Computed values

Task: estimate the GGA-PBEsol result for the band of the Si-O stretch of O bonded to Hf and Si (mixed with the Hf-O stretch of O bonded to Hf and Si; one mode per cell) at the reacting site after the step O-HfBr3* + H2O → O-HfBr2(OH)* + HBr (earlier: HfBr4 binds at O-H and loses Br as HBr) on α-cristobalite SiO2(101) with 4.9 single silanols per nm² (1.6 nm² cell) (remark: the product may have lower forms).
Answer: mean length of the stretching bonds 1.619 Å